DFT results

clean Ni(111), ordered monolayer of the carboxylic acid C7HF5O2 (R-COOH → RCOO* + ½ H2, R = pentafluorophenyl), Γ = 3.85 molecules nm⁻², 2/cell by optB88-vdW on rev-vdW-DF2 geometries (remark: not checked against measurements; uncertain by about 0.2 μB) → change in the ferromagnetic slab's spin magnetic moment on monolayer formation 0.2 μB per molecule